Computed values

monoclinic In2O3 (C2/m, No. 12) by DFT (r2SCAN) -> orientationally averaged effective hole mass (harmonic average) 1.224 m_0
tetragonal Ru7CuAl6 (P4/mmm, No. 123), aluminum-site cadmium (site 1 of 3), 8.33% Cd substitution by DFT-LDA -> electronic density of states near the Fermi level (within about 0.4 eV) 0.932 states/eV per atom